{"formula": "monoclinic zirconium oxide", "case": "H dopant on an O site (H_O), threefold O site, charge -1", "xc": "DFT-PBEsol", "remark": "rough, as an atom is too loosely held to be harmonic; sensitive to a small gap between the defect's levels", "k_stretch(H–Zr) for the nearest Zr [eV/Å²]": 2.1, "k_stretch(H–Zr) for the 2nd closest Zr atom to H [eV/Å²]": 2.0, "spring constant for stretching between hydrogen and the 3rd closest zirconium atom [eV/Å²]": 1.0, "k_stretch(H–O) for the nearest O [eV/Å²]": 1.4, "k_stretch(H–O) for the 2nd closest O atom to H [eV/Å²]": 0.8}